PBEsol predicts that NbMo$_2$SiC$_4$ (space group P3m1, no. 156) has a volume of 12 Å³ per atom.